DFT results

Crystal  Space group  System  Theory  Remark  Shortest Si–Si distance [Å]  Shortest Si–Ca distance [Å]  Shortest Ca–Ca distance [Å]
CaSi (calcium monosilicide)  Cmcm  Ca randomly substituted for Si, 12% of Si sites, equivalent to 6.2 per 100 total lattice sites  GGA-PBEsol  many defects may have changed form on relaxing  2.37  2.76  2.86